Computed values

Compound, Space group, Functional, Result
orthorhombic Ag2Na5F8, No. 65, DFT (r2SCAN), largest atomic moment 0.38 μB; magnetisation 0.06 T; size of the spin polarisation at Fermi level 91 %; lead of parallel spins over the best other order 0.1 meV per magnetic atom
Ti3VO8, Cmmm, DFT (r2SCAN), largest atomic moment 0.78 μB; magnetisation 0.00 T; lead of parallel spins over the best other order -6 meV per magnetic atom